AlSn4, (001) film, about 13 Å thick | DFT-r2SCAN (remark: doubtful) | density of states within about 0.2 eV of the Fermi level 0.464 states/eV per atom
NbW₂MoB₄ (Amm2) | MS-PBEl (remark: doubtful: the average over energy may be far from the value at the Fermi level itself, and can even change the other way) | density of states within about 0.4 eV of the Fermi level 0.370 states/eV per atom
Sc₃IrRhCu (C2/m) | SOGGA (remark: doubtful: it includes the strain energy of another functional's geometry) | formation energy -0.72 eV/atom
MgRuNiGa (F4̄3m), (1 1 0)-oriented surface, 4.2 Å film | r²SCAN+rVV10 | work function 3.87 eV
NbAu2 (P6/mmm), (10-10) surface, 16.0 Å film | r²SCAN+SOC | computed band gap 0.00 eV
YInBi₂ (P4/mmm), (1 1 0)-oriented surface, 8.8 Å film | DFT-r2SCAN | computed band gap 0.00 eV
Ba₂Zr₂O₅ (P4/mmm) | DFT-r2SCAN | lattice constant a 4.204 Å | lattice constant c 8.313 Å
Fe₄Pd₄Ni₅ (I4/m), (1 0 0)-oriented surface, 4.7 Å film | DFT-r2SCAN (remark: doubtful) | spin polarisation near the Fermi level -46.18 %
Ti4N3 (I4/mmm), (100) surface, 10.4 Å film | DFT-PBEsol | density of states within about 0.2 eV of the Fermi level 0.589 states/eV per atom
Co₇Ga₃ (C2/m) | DFT-HSE06 | net magnetic moment 1.18 μB/atom
Ba₂LaRh (P4/nmm) | DFT-r2SCAN | lattice constant a 4.163 Å | lattice constant c 20.00 Å | density 4.949 g/cm³ | mean distance to the nearest neighbour 3.230 Å | shortest distance between two atoms 2.905 Å
Sc3Cu (Immm) | DFT-HSE06 | density of states within about 0.4 eV of the Fermi level 0.796 states/eV per atom